DFT results

MoSe3 in P6322 | r2SCAN (remark: doubtful: the cell's symmetry or starting geometry may have kept it from a lower structure) | mean density of states in a window of roughly ±0.2 eV centred on EF 0.649 states/eV per atom
Ti3AlC in Pm-3m, +2.4% biaxial strain in the (001) plane | PBEsol | mean density of states in a window of roughly ±0.2 eV centred on EF 0.656 states/eV per atom | ΔE vs. the undeformed cell 18.72 meV/atom | mean in-plane stress (negative in compression) 8.258 GPa
GePb3C3Sn in R3m, No. 160 | r2SCAN+SOC | mean density of states in a window of roughly ±0.2 eV centred on EF 0.329 states/eV per atom
VPbO2 in R-3m, +3% uniaxial strain along [1-100] | MS-B86bl | mean density of states in a window of roughly ±0.2 eV centred on EF 0.492 states/eV per atom | average Fermi velocity 3.292 10⁵ m/s | spin polarization ratio near the Fermi energy 85.19 % | maximum local spin moment 1.770 Bohr magnetons